| Formula | Space group | System | Theory | Remark | Result |
|---|---|---|---|---|---|
| PbBi2Te2Se2 | #10 | uniaxial [100] strain of +1.5% | rev-vdW-DF2 | - | strain energy per atom 1.005 meV/atom; longitudinal stress in uniaxial tension (+) or compression (−) 0.683 GPa |
| TiSb3P | #6 | +3% uniaxial deformation along [010], cell otherwise fixed | optPBE-vdW | doubtful | strain energy per atom 6.068 meV/atom |
| SbAs3Se6 | P21/m | -0.8% uniaxial strain along [100] | PET-OMAD-S+D3(BJ) (machine-learned potential) | - | strain energy per atom 0.221 meV/atom; longitudinal stress in uniaxial tension (+) or compression (−) -0.395 GPa |
| Pb7SSe5Te | #160 | uniaxial [0001] strain of -1.5% | PBEsol | - | strain energy per atom 0.955 meV/atom; longitudinal stress in uniaxial tension (+) or compression (−) -0.686 GPa |
| Hg3Bi2S2Cl8 | C2/m | +1.6% biaxial strain in the (100) plane | r²SCAN+D3(BJ) | - | strain energy per atom 1.781 meV/atom; mean biaxial stress (tension positive) 0.753 GPa |
| BTe | Fmm2 | +1.12% shear strain between [010] and [100] | rev-vdW-DF2 | - | strain energy per atom 0.136 meV/atom; shear stress 0.185 GPa |
| Cr8Ir | #139 | uniaxial [001] strain of -1.5% | PET-OMat-S (machine-learned potential) | - | strain energy per atom 2.891 meV/atom; longitudinal stress in uniaxial tension (+) or compression (−) -5.253 GPa |
| Ca4Co3Ir3Pb2 | #166 | +3% equibiaxial strain in (0001) | SevenNet-0 (machine-learned potential) | - | strain energy per atom 15.90 meV/atom; mean biaxial stress (tension positive) 4.138 GPa |
| LaMnNP | #129 | +3% equibiaxial strain in (001) | MACE-MPA-0 (machine-learned potential) | - | strain energy per atom 17.33 meV/atom; mean biaxial stress (tension positive) 6.106 GPa |
| Hg3BiI3 | Pm | -3% uniaxial strain along [010] | PBEsol | - | strain energy per atom 1.942 meV/atom; longitudinal stress in uniaxial tension (+) or compression (−) -0.516 GPa |
| Rb2Al2PbSn | #99 | sheared by +4.5% between the [110] and [001] axes | r2SCAN | - | strain energy per atom 1.894 meV/atom; shear stress 0.397 GPa |
| C6H4F8N2O6 | P-1 | -1% uniaxial strain along [100] | rVV10 | - | strain energy per atom 0.066 meV/atom; longitudinal stress in uniaxial tension (+) or compression (−) -0.265 GPa |
| In3Ga5Sb5As3 | #25 | +0.5% equibiaxial strain in (100) | r2SCAN | - | strain energy per atom 0.444 meV/atom; mean biaxial stress (tension positive) 0.550 GPa |
| GeAs2Te4 | #166 | -0.5% equibiaxial strain in (0001) | rev-vdW-DF2 | - | strain energy per atom 0.383 meV/atom; mean biaxial stress (tension positive) -0.430 GPa |
| Ti3Al | P63/mmc | -0.5% biaxial strain in the (11-20) plane | r2SCAN | - | strain energy per atom 0.560 meV/atom; mean biaxial stress (tension positive) -1.122 GPa |
| YCo3 | #166 | +2.4% uniaxial deformation along [0001], cell otherwise fixed | MACE-MPA-0 (machine-learned potential) | - | strain energy per atom 5.590 meV/atom; longitudinal stress in uniaxial tension (+) or compression (−) 5.013 GPa |
| TlVF8 | #38 | +2% uniaxial deformation along [001], cell otherwise fixed | r2SCAN | - | strain energy per atom 0.595 meV/atom; longitudinal stress in uniaxial tension (+) or compression (−) 1.582 GPa |
| H3GaNF3 | #39 | +2.25% (010) biaxial strain, out-of-plane dimension fixed | WC | - | strain energy per atom 3.121 meV/atom; mean biaxial stress (tension positive) 2.286 GPa |
| Ti2CrCoPt2Al2 | #47 | uniaxial [100] strain of -0.75% | PET-OMat-S (machine-learned potential) | - | strain energy per atom 0.485 meV/atom; longitudinal stress in uniaxial tension (+) or compression (−) -1.481 GPa |
| C6H4Br2O2S | #7 | +2% (001) biaxial strain, out-of-plane dimension fixed | rVV10 | - | strain energy per atom 0.859 meV/atom; mean biaxial stress (tension positive) 0.468 GPa |
| Ba2SnGeO6 | P4/mmm | -1.2% biaxial strain in the (001) plane | PBEsol | - | strain energy per atom 3.981 meV/atom; mean biaxial stress (tension positive) -4.023 GPa; DOS within ~0.2 eV of E_F 0.072 states/eV per atom |
| Pt5PbP | #123 | -1.2% equibiaxial strain in (110) | PET-OMat-S (machine-learned potential) | - | strain energy per atom 4.355 meV/atom; mean biaxial stress (tension positive) -3.492 GPa |
| orthorhombic inverse perovskite Ca3SiO | #62 | uniaxial [100] strain of -0.75% | PBEsol | - | strain energy per atom 0.483 meV/atom; longitudinal stress in uniaxial tension (+) or compression (−) -0.926 GPa |
| Pb5HgSe6 | C2/m | +0.75% biaxial strain in the (001) plane | PBEsol | - | strain energy per atom 0.582 meV/atom; mean biaxial stress (tension positive) 0.465 GPa |